Simulation summary

Mg3Y3PtCu2 in P-62m | WC (remark: doubtful: it includes the strain energy of another functional's geometry) | formation energy -0.4 eV/atom
Sn4Pd3Co in P-3m1, trigonal | MACE-MPA-0 (machine-learned potential) | formation energy -0.4 eV/atom
Al5RhNb in P4/mmm, tetragonal | AM05 | formation energy -0.5 eV/atom
Sr2GeO4 in P21/c | SCAN (remark: doubtful: it includes the strain energy of another functional's geometry) | formation energy -2.8 eV/atom
Al5Ni2Ti in I4/mmm, tetragonal | BLYP | formation energy -0.6 eV/atom
SnMn3 in Fm-3m, cubic | HSE06 hybrid DFT (remark: not the ground state; doubtful: it includes the strain energy of another functional's geometry) | formation energy 0.2 eV/atom
LiPt5 in P4/mmm, tetragonal | PET-OMat-S (machine-learned potential) | formation energy -0.2 eV/atom
Ba2GeTe3 in P-3m1, trigonal | rSCAN (remark: doubtful: it includes the strain energy of another functional's geometry) | formation energy -1.3 eV/atom